InGa3Se4 in P2/m
functional: r²SCAN+D3(BJ)
average volume per atom: 26 Å³/atom

Mn2FeGeN in I4/mcm, Sn substituting for Ge, 1 in 8
functional: PBEsol+DMFT
largest long-lived d-shell local moment in the paramagnetic state: 1.151 μ_B
maximum short-time (τ = 0) d-shell moment: 2.255 μ_B

PdSe2 in Pa-3, Bi substituting for Pd, 1 in 8
functional: DFT-HSE06
remark: doubtful: it includes the strain energy of another functional's geometry
energy of substitution: 1.0 eV

RhAgF6 in R-3, Bi-for-Ag substitution, 1 in every 4 substituted
functional: DFT-PBEsol
energy of substitution: -4.5 eV

In4S5Br, freestanding sheet, pair in the far arrangement
functional: DFT-HSE06
remark: doubtful: it includes the strain energy of another functional's geometry
energy change ΔE on forming the pair from isolated defects: -0.162 eV

Au4Si(110) surface in I-42m, 12.0 Å thin film
functional: DFT-HSE06
computed energy band gap: 0.0 eV

BaLa3Ag4 in P4/mmm
functional: HSE12s
electronic DOS in a window of about ±0.4 eV centered on the Fermi energy: 0.793 states/eV per atom

Hf2AlB6 in P6/mmm, (10-10) surface, 18.5 Å film
functional: DFT-PBEsol
surface energy: 3.6 J/m²

BaSiF6(110) surface in Fm-3m, 15.1 Å thin film
functional: HSE12+SOC
electron affinity (EA): 1.8 eV

HfTi3Bi2P2(11-20) surface in P3m1, 3.7 Å thin film
functional: BEEF-vdW
remark: doubtful: it includes the strain energy of another functional's geometry
surface energy: 1.0 J/m²

Al5NAs3Sb in P1, Si-for-Sb substitution, 1 in every 4 substituted
functional: DFT (LDA)
remark: doubtful
total spin moment per cell: 0.333 μ_B
maximum local spin moment: 0.086 μ_B

Ga2Al2NP3(010) surface in Cm, 9.1 Å thin film
functional: TASK
computed lowest direct bandgap: 1.862 eV

UCuO4 in P21/c
functional: DFT-r2SCAN
electronic DOS in a window of about ±0.4 eV centered on the Fermi energy: 0.399 states/eV per atom

CaZnP in C2/m, (110) surface, 14.9 Å film
functional: DFT-PBEsol
electron work function: 3.7 eV

Ca3Zn2Ga9 in C2/m, Zr-for-Ca substitution (12-fold site), 1 in every 6 substituted
functional: DFT-r2SCAN
electronic DOS in a window of about ±0.4 eV centered on the Fermi energy: 0.298 states/eV per atom

Hf8C3N3S2 in P-3m1, neutral missing C atom (site 1 of 2), supercell of 48 atoms
functional: DFT-HSE06
electronic DOS in a window of about ±0.4 eV centered on the Fermi energy: 0.216 states/eV per atom

BeCd2O3 in Cmc21, (110) surface, 5.0 Å film
functional: SG4
ionization potential (IP): 5.3 eV

Ba3Pd2Ge4 in C2/m
functional: DFT-PBEsol
elastic-constant Debye temperature T_D: 224.7 K

BaTeSe2 in C2/c
functional: rVV10
remark: doubtful: it includes the strain energy of another functional's geometry
heat of formation: -1.0 eV/atom

OsGa2 in Fddd, neutral Ga vacancy, 36-atom cell, Ga-rich
functional: DFT-PBEsol
formation energy: 2.9 eV

RhIn5 in Pmma, neutral N interstitial, Rh-rich limit, 24-atom supercell
functional: DFT-HSE06
remark: doubtful: it includes the strain energy of another functional's geometry
formation energy: 1.5 eV

ScTi2Ir9 in P4/mmm, neutral Ti-on-Sc antisite, supercell of 48 atoms
functional: HSEsol
electronic DOS in a window of about ±0.4 eV centered on the Fermi energy: 0.645 states/eV per atom

Sb4Te3 in R-3m, Mn-for-Sb substitution (site 4 of 4), 3.12% Mn-doped
functional: optPBE-vdW
remark: doubtful: the moment doesn't fit the electron count, so bands are partly filled on this k-mesh
total spin moment per cell: 4.934 μ_B
maximum local spin moment: 4.142 μ_B

BiSbSe3 in Pmn21, sheet, 1 layer
functional: rVV10
remark: doubtful
ionization potential (IP): 5.5 eV